First-principles data

Q: What does PBEsol+SOC give for the (010) GdSi surface [Pnma] (3.8 Å thick film)?
A: The magnetic moment per atom is 3.48 μB/atom.

Q: What does AM05 give for Ba₃Hf₂MnO₉ [P3̄m1]?
A: The magnetic moment per atom is 0.20 μB/atom.

Task: estimate the MS-PBEl result for the (100) Co₄Ni surface [C2/m] (3.5 Å thick film).
Answer: magnetic moment per atom 1.69 μB/atom

Task: estimate the GGA-PBEsol result for the (100) MnNi₃ surface [I4/mmm] (5.2 Å thick film) (remark: not the ground state; doubtful).
Answer: magnetic moment per atom 1.38 μB/atom

Q: What does LDA give for CdMg₂MnS₂Te₂ [Cm]?
A: The magnetic moment per atom is 0.62 μB/atom.

Q: What does GGA-PBEsol give for the (110) Ca₂O₆RhRu surface [C2/m] (8.9 Å thick film) (remark: doubtful)?
A: The magnetic moment per atom is 0.02 μB/atom.

Task: estimate the v2-sregTM result for the (001) CrNi₄ surface [I4/m] (5.2 Å thick film).
Answer: magnetic moment per atom 0.84 μB/atom

Task: estimate the LDA result for CoFeMn₄ [P2₁/m] (remark: doubtful).
Answer: magnetic moment per atom 0.09 μB/atom

Task: estimate the MS-PBEl result for the (110) GaMoO₄ surface [I4₁md] (9.2 Å thick film).
Answer: magnetic moment per atom 0.17 μB/atom

Q: What does r²SCAN give for a film, in (101̄0) orientation, of Co₄FePt (≈10 Å thick, Co → Pd substitution at the outermost Co sites)?
A: The magnetic moment per atom is 1.52 μB/atom.

Q: What does r²SCAN give for the (101) Ba₃Ni₂O₆ surface [I4/mmm] (11.4 Å thick film)?
A: The magnetic moment per atom is 0.30 μB/atom.

Q: What does r²SCAN give for the (001) O₄TiV surface [C2/m] (6.2 Å thick film)?
A: The magnetic moment per atom is 0.17 μB/atom.

Task: estimate the r²SCAN result for the (110) Hf₃Ir₂Mn surface [P4/mmm] (4.6 Å thick film).
Answer: magnetic moment per atom 0.47 μB/atom

Task: estimate the r²SCAN result for the (100) CoCu₂Pt surface [I4̄m2] (7.4 Å thick film).
Answer: magnetic moment per atom 0.59 μB/atom

Q: What does HSE give for the (100) CaMnOS surface [Cmc2₁] (3.7 Å thick film) (remark: not the ground state)?
A: The magnetic moment per atom is 1.25 μB/atom.

Q: What does HSE give for a film, in (010) orientation, of O₄TaTi (≈11-Å-thick layer, indices in the ordered crystal's lattice basis)?
A: The magnetic moment per atom is 0.17 μB/atom.